Computed values

diamond cubic Si (space group Fd$\bar{3}$m, #227), substitutional Cr dopant, defect conc. 1E20/cm³, zero charge, 2 unpaired e⁻ by r2SCAN + T-matrix and Boltzmann transport (remark: this method missed its lab check; leaves out scattering by the defect's spin or reorientation) -> ⟨τ$_{ph}$-def⁻¹⟩ at 1 THz (IFC perturbation only) 0.15 ns⁻¹, ⟨τ$_{ph}$-def⁻¹⟩ at 1.5 THz (IFC perturbation only) 0.81 ns⁻¹, ⟨τ$_{ph}$-def⁻¹⟩ at 2 THz (IFC perturbation only) 3.0 ns⁻¹, ⟨τ$_{ph}$-def⁻¹⟩ at 3 THz (IFC perturbation only) 53 ns⁻¹, ⟨τ$_{ph}$-def⁻¹⟩ at 4 THz (IFC perturbation only) 160 ns⁻¹, ⟨τ$_{ph}$-def⁻¹⟩ at 6 THz (IFC perturbation only) 100 ns⁻¹
the gas-phase dissociative ionization e⁻ + ScCl3(OMe2) → ScCl2(OMe2) + Cl⁺ + 2 e⁻ by ωB97M-V//ωB97X-D3(BJ) (remark: not checked against measurements) -> 0 K thermochemical limit for the reaction 18.14 eV
reduced-density amorphous InGaZnO$_4$ (ρ = 5.53 g cm⁻³), O atom (bonded to 2 In and 2 Zn; 3.74 Å from the defect) at interstitial H (charge +1; as a hydroxyl; nearest metals Zn at 2.4 Å, Ga at 2.6 Å, Ga at 2.6 Å, In at 3.1 Å and Zn at 3.2 Å) by HSE06 on r2SCAN geometries (remark: such values missed their lab check; a learned potential made the glass; the sign means little, as η is near 1) -> electric quadrupole coupling constant C_Q of the O-17 nucleus 1.55 MHz
organosilica glass (SiCOH) with Si:CH3 = 3:1 (model composition Si$_{30}$C$_{10}$O$_{55}$H$_{30}$), reaction Si-CH3 + H2 → Si-H + CH4 of one molecule with one Si-CH3 bond, at a typical Si–C linkage of 1.83 Å, target Si bonded to 3 O and 1 C, leaving C to 3 H and 1 Si, with Si–C–X angles of 109°, 111° and 113° by transition-state theory on r2SCAN+rVV10 (remark: not checked against measurements; the glass is a bond-switching model; other bonds change too; no tunnelling or back reaction) -> base-10 logarithm of the ZPE-inclusive rate prefactor in s⁻¹ at 25 °C 10.6, intrinsic rate constant at 400 °C with the molecule in place at the bond (log10 of the value in s⁻¹) -11.8, common logarithm of the rate per bond in s⁻¹ at sorption equilibrium with 1 bar of gas at 400 °C -16.0, base-10 logarithm of the ZPE-inclusive rate prefactor in s⁻¹ at 400 °C 10.6, intrinsic rate constant at 900 °C with the molecule in place at the bond (log10 of the value in s⁻¹) -2.4, common logarithm of the rate per bond in s⁻¹ at sorption equilibrium with 1 bar of gas at 900 °C -6.4
BaPt2Ga2 (space group P21/c), r2SCAN structure, axes b < c < a by HSE06 + Boltzmann transport with a constant mean free path (remark: the same calculation in r2SCAN missed its lab check; a component's sign depends on the scattering that is assumed; so anisotropic that a polycrystal's value can lie far from the mean) -> ordinary Hall effect (OHE) coefficient averaged over orientations at 295 K (weak field, negative for electrons) 9.16 ×10⁻¹⁰ m³/C
H$_2$ on the Si-terminated (111) surface of C54-phase TiSi$_2$ by detailed balance with unit sticking on optB88-vdW//rev-vdW-DF2 (remark: the same calculation in rev-vdW-DF2 missed its lab check on binding energies) -> log10 of the desorption rate constant in s⁻¹ at 200 °C 11.2, log10 of the desorption rate constant in s⁻¹ at 300 °C 11.1, log10 of the desorption rate constant in s⁻¹ at 400 °C 11.1
reaction Ru(EtCp)2* + O* → Ru(EtCp)* + cyclo[C(CH2CH3)(O)CHCHCHCH]* on Ru(0001) by rev-vdW-DF2 (remark: this method puts whole depositions too far uphill) -> surface reaction energy ΔE, each adsorbate in its own cell -0.78 eV
the aqueous equilibrium [Sn(H2O)6]⁴⁺ + Cl⁻ ⇌ [SnCl(H2O)5]³⁺ + H2O by ωB97M-V/SMD//B3LYP-D4 with 12 explicit outer waters plus a DLPNO-CCSD(T) correction found without them (remark: the same calculation in ωB97M-V/SMD missed its lab check; the method's mean absolute error on like measurements is 2.3 log units) -> log10 K$_{assoc}$ at T = 25 °C 7.0